First-principles data

GaAs (F-43m) with Cd on 6.25% of the Ga sites (1.4×10²¹ cm⁻³) (periodic array of neutral dopants, at the undoped r2SCAN lattice, no spin-orbit coupling) was studied in LAK on r²SCAN geometries (remark: the same calculation in HSE06 missed its lab check), where its calculated doping-induced band gap change between the host-like band edges equals -0.070 eV.